- Sc2InSe (space group R-3m), +3% uniaxial strain along [11-20]: OFR2 calculated band gap 0.00 eV
- V3ZrS8 (space group R-3m): rev-vdW-DF2 net moment 0.17 μB per atom
- B1 Co2 (space group I4/mcm), ε = +1% along [110], all other strain components zero: HSE12s (remark: doubtful: it relaxed to a cell whose proportions differ from the given one's by over 8%) calculated band gap 0.00 eV [experiment: unstrained B1 Co2 (I4/mcm): band gap = 0 eV (a metal, no gap)]
- Mn1 Ni4 Pt2 (space group C2/m): PET-OMat-S (machine-learned potential) volume 12.3 Å³ per atom
- CHBr3 (space group P63), P = 3 GPa: optPBE-vdW mean electron mass 1.00 electron masses
- Ge2 V1 (space group I4/mmm): PBEsol density of states within about 0.2 eV of the Fermi level 0.428 states/eV per atom, mean Fermi velocity 4.827 10⁵ m/s
- C9H5N (space group P-1), under biaxial strain of +1.5% in the (001) plane: r²SCAN+D3(BJ) energy relative to the unstrained cell 0.248 meV/atom, mean in-plane stress, positive in tension 0.248 GPa
- Mg2 Pb3 S3 Se2 (space group Imm2), P = 6 GPa: HSE06 lattice constant a 3.910 Å, lattice constant b 5.677 Å, lattice constant c 20.04 Å, density 6.903 g/cm³, mean distance to the nearest neighbour 2.695 Å, shortest distance from Se to its first shell of neighbours 2.775 Å
- Ag1 Ba2 Cu1 Sb2 (space group P-6m2), uniaxial strain ∥ [11-20]: +2%: r2SCAN (remark: doubtful: the gap is so narrow that the bands may be crossed or inverted) calculated band gap 0.09 eV
- Ge1 O3 Ti1 (space group P4mm), P = 8 GPa: r2SCAN calculated smallest direct gap 2.757 eV
- Nb1 Se8 Sn2 Ti1 (space group P3m1): optB88-vdW volume 25.3 Å³ per atom
- ordered Ga0.5Al0.5P0.25As0.75 (space group P3m1), ε = +2% along [0001], all other strain components zero: PBEsol calculated band gap 0.93 eV
- Ba1 In1 P1 (space group P63/mmc), cell parameters taken from BaAgP: r2SCAN density of states within about 0.2 eV of the Fermi level 0.325 states/eV per atom
- Pt2 Se6 Te1 (space group P-31m): optB88-vdW (remark: doubtful: it relaxed to a cell whose proportions differ from the given one's by over 8%) bulk modulus 33 GPa
- Sn1 Ti3 (space group Pm-3m), under biaxial strain of -1.2% in the (110) plane: MS-B86bl volume 17.7 Å³ per atom
- C1 Ca1 F1 O3 Rb1 (space group P-6m2): r2SCAN density 3.230 g/cm³, mean distance to the nearest neighbour 1.799 Å, lattice constant a 5.143 Å, lattice constant c 4.591 Å, mean distance from the Ca site to its 8 nearest neighbours 2.508 Å